When an O dopant on a N site (site 2 of 2) in Ta2WCN2 in P1, triclinic (1 in 12) is calculated with r2SCAN+rVV10 (remark: doubtful: it includes the strain energy of another functional's geometry), the energy of substitution is -0.8 eV. When a tantalum dopant on a tungsten site (site 1 of 2) in W$_2$VSnS$_8$ in No. 8 (1 out of 4) is calculated with r2SCAN+rVV10 (remark: doubtful: it includes the strain energy of another functional's geometry), the energy of substitution is -1.3 eV. When a C dopant on a B site in Sc2Rh5CuB2 in P4/mbm, tetragonal (1 in 8) is calculated with PET-OMat-S (machine-learned potential), the energy of substitution is 1.7 eV. We ran GGA-PBEsol on a silver dopant on an aluminum site in Al$_6$Ge$_5$ in No. 167 (1 out of 24) (remark: doubtful) and found that its energy of substitution is 0.9 eV. When an arsenic dopant on a vanadium site in A15 V$_3$Pd in No. 223 (1 out of 24) is calculated with HSE (remark: doubtful: it includes the strain energy of another functional's geometry), the energy of substitution is -0.7 eV. We ran MACE-MPA-0 (machine-learned potential) on a zirconium dopant on a platinum site in half-Heusler TiPtGe in No. 216 (1 out of 8) and found that its energy of substitution is 4.7 eV. We ran HSE on a gallium dopant on a zinc site (site 5 of 5) in Mg$_3$Zn$_5$S$_5$Te$_3$ in No. 156 (1 out of 15) (remark: doubtful: the cell isn't fully relaxed) and found that its energy of substitution is 1.4 eV. We ran PET-OMAD-S (machine-learned potential) on a rhodium dopant on a sulfur site in InS (indium monosulfide) in No. 58 (1 out of 16) and found that its energy of substitution is 2.0 eV.